Calculations on Ge replacing As in Ga<sub>3</sub>AsSb<sub>2</sub> (P3m1) (site fraction 1/4) with DFT-PBE yield a cell parameter a of 4.283 angstrom, a c lattice constant of 10.54 angstrom, an average bond length at the dopant site (4 nearest neighbors) of 2.506 angstrom and a change in cell volume per atom of -0.177 %. Calculations on a neutral vacancy on the O sublattice (next to 2 Ir and 1 Ti) in TiIrO<sub>4</sub> (Cmmm) (24-atom host supercell) with DFT (r2SCAN) yield an avg. 1NN radial relaxation around the defect (+ outward, − inward) of -0.048 angstrom and a greatest distance moved by any host atom of 0.097 angstrom.